At the GGA-PBEsol level, a BiNaSSe(11-20) slab (No. 160) (film 4.1 angstroms in thickness) shows an electron affinity χ of 2.75 eV.
At the HSE06@PBE level, the (110) face of diamond (C) (d_slab = 5.0 Å, hydrogen termination) shows an electron affinity χ of 0.92 eV.
At the GGA-PBEsol level, Ag3NbS3Te (No. 160) shows a bulk modulus B of 28 GPa.
At the HSEsol level, the (11-20) surface of InAlAs2 (P3m1) (10.4 Å film) shows a computed direct gap E_g,dir of 1.883 eV.
According to SCAN, neutral beryllium on the silicon site (Be_Si) in BeSiZr (No. 63) (+0.75% biaxial strain in the (10-10) plane of the ordered structure, 24-atom supercell, referenced to the pure elements) (remark: doubtful: it includes the strain energy of another functional's geometry) has a defect formation energy of 1.36 eV.
According to PBE+D3(BJ), a neutral oxygen vacancy defect (Vac_O) (next to 1 I and 1 Mg) in I2MgO6 (No. 143) (27-atom simulation cell) has an average nearest-neighbor outward relaxation at the defect site of 0.021 angstrom and a maximum change in position of a host atom of 0.276 angstrom.
At the GGA-PBE level, neutral aluminum on the indium site (Al_In) (site 2 of 3) in ordered In1.5Al0.5O3 (No. 146) (40-atom simulation cell) shows an average nearest-neighbor outward relaxation at the defect site of -0.171 angstrom and a maximum change in position of a host atom of 0.235 angstrom.
At the GGA-PBEsol level, neutral interstitial hafnium (Hf_i) in C49 Ge2Hf (30-atom simulation cell) shows a D(E) averaged from about 0.4 eV below to about 0.4 eV above E_F of 0.333 states/eV per atom.
According to GGA-PBE, CoFe2Ni2Pt3 (No. 160) has a volume per atom of 13.3 Å^3/atom.
At the LAK level, ordered VAs0.5P0.5 (No. 38) shows a computed band gap of 0.00 eV.
At the PET-OMAD-S (machine-learned potential) level, a neutral magnesium vacancy defect (Vac_Mg) in MgO4Ti2 (No. 141) (28-site supercell, all Δμ = 0 relative to the elemental phases) shows a defect formation energy of 1.64 eV.
At the GGA-PBEsol level, hafnium substituting for titanium (Hf_Ti) in antiperovskite AlCTi3 (site fraction 1/24) shows a D(E) averaged from about 0.4 eV below to about 0.4 eV above E_F of 0.642 states/eV per atom.